We ran r2SCAN+rVV10+SOC on tetragonal Ta-Nb-In compound TaNbIn (100) (I4mm) (5.2 Å thin film) (remark: doubtful: it includes the strain energy of another functional's geometry) and found that its surface energy is 2.49 J/m2.
When tetragonal Cr-Ir compound Cr5Ir (110) (P4/mmm) (6.0 Å thin film) is calculated with SevenNet-l3i5 (machine-learned potential), the surface energy is 3.09 J/m2.